DFT results

r2SCAN+rVV10 gives an ultrathin sheet of rhombohedral Sc₂Te₃ (R-3m) (2 layers) a VBM depth below vacuum of 5.5 eV.
PBE predicts that P substituting for C in TaSiC2 (P-4m2) (1 in 16) has a substitution energy of -0.3 eV.
vdW-DF-cx gives trigonal NbWS₂Se₂ (P3m1) (remark: doubtful) an electronic density of states near the Fermi level (within about 0.4 eV) of 0.389 states/eV per atom.
PW91 gives the (001) surface of C49 HfSi2 (Cmcm) (5.5 Å film) an electronic density of states near the Fermi level (within about 0.2 eV) of 0.469 states/eV per atom.
PBE predicts that tetragonal MgCdGe₂P₄ (I-4) has an atomic volume of 23 Å3/atom.
PBE predicts that N substituting for C in a sheet of C (3.12% N) (remark: doubtful: the moment doesn't fit the electron count, so bands are partly filled on this k-mesh) has a total spin magnetic moment of the cell of 0.556 Bohr magnetons and a largest local magnetic moment (spin contribution) of 0.062 Bohr magnetons.
PBEsol predicts that N_O in rutile-type RuO₂ (1 in 16) has a substitution energy of 2.3 eV.
LDA gives tetragonal WTiO₄ (I-4m2) an incompressibility of 209 GPa.
r2SCAN+D4 predicts that an ultrathin sheet of rhombohedral BiSbSe₂Te (R3m) (1 layer) (remark: doubtful: it includes the strain energy of another functional's geometry) has a formation enthalpy of -0.2 eV/atom.
r2SCAN gives the (0001) face of geikielite (MgTiO₃) (4.7 Å film) an electron affinity (EA) of 1.7 eV.
RPBE gives a tetragonal MoFeAl(100) slab (I4mm) (4.2 Å film) (remark: doubtful: it includes the strain energy of another functional's geometry) a surface energy per unit area of 2.5 J m⁻².
PBE predicts that a neutral As-on-Al antisite (site 2 of 4) in GaAl4As3Sb2 (Cm) (30-atom cell, from the pure elements) (remark: doubtful) has an energy of formation of 1.8 eV.
PBEsol predicts that the (11-20) surface of WC-type NbN (P-6m2) (4.4 Å film) has a surface energy per unit area of 3.2 J m⁻².
rev-vdW-DF2 gives a rhombohedral ordered Cd₀.₄Zn₀.₆S(11-20) slab (R3m) (6.0 Å film) a VBM depth below vacuum of 6.3 eV.
LDA gives monoclinic Al₄GaP₃As₂ (Cm) (remark: doubtful) a conduction-band effective mass of 0.33 mₑ.
rVV10 gives an ultrathin sheet of trigonal TiPBr (P3m1) (1 layer) a formation enthalpy of -0.8 eV/atom.